First-principles data

Compound & Space group & System & Functional & Average outward displacement of the defect's nearest neighbors [Å] & Maximum host-atom displacement [Å] \\
\hline
ScBiO₂S & P-6m2 & neutral missing O atom (VO) (4-fold site), supercell of 30 atoms & r2SCAN & -0.052 & 0.117 \\
Ti4CdAlC2 & P-6m2 & neutral Al vacancy, 32-atom cell & PBEsol & 0.005 & 0.029 \\
SnGeO₂ & P4/nmm & neutral missing Sn atom (VSn), supercell of 32 atoms & rev-vdW-DF2 & 0.183 & 0.183 \\
Zr₂Sn₂S₅Se₃ & Cm & neutral antisite Se on the Sn sublattice (SeSn) (next to 5 S and 1 Se), supercell of 24 atoms & r2SCAN & -0.036 & 0.213 \\
BaSrCl₄ & P4/mmm & neutral missing Ba atom (VBa), supercell of 24 atoms & PBEsol & 0.039 & 0.050 \\
Sr₃Ca₂O₅ & C2/m & neutral antisite Ca on the Sr sublattice (CaSr) (site 2 of 2), supercell of 30 atoms & LDA & -0.075 & 0.078 \\
YNbSi4 & Amm2 & neutral Nb vacancy, 30-atom cell & PBEsol & -0.114 & 0.184 \\
TiNbCN & P4/mmm & neutral N vacancy, 32-atom cell & r2SCAN & 0.108 & 0.124 \\
pyrochlore Ir₂Pb₂O₇ & - & neutral missing Ir atom (VIr), supercell of 44 atoms & PBEsol & 0.196 & 0.230 \\
BiSb₃Se₃Te₃ & Cm & neutral antisite Sb on the Se sublattice (SbSe) (next to 3 Sb), supercell of 30 atoms & PBE+D3(BJ) & -0.009 & 0.081 \\
Ga₅AlAs₆ & P1 & neutral antisite Al on the Ga sublattice (AlGa) (site 3 of 5), supercell of 24 atoms & PBEsol & -0.005 & 0.006 \\
InGa₅N₆ & Cm & neutral antisite In on the Ga sublattice (InGa) (site 5 of 5), supercell of 36 atoms & PBEsol & 0.154 & 0.173 \\